{"formula": "CaI2", "sg": "I4_1/amd", "xc": "HSE06", "calculated band-gap energy [eV]": 4.5, "experimental value": "CaI2 (P-3m1): band gap 6.0 eV"}
{"formula": "CuLuP2Se6", "sg": "P31c", "xc": "r2SCAN+rVV10", "calculated band-gap energy [eV]": 1.7}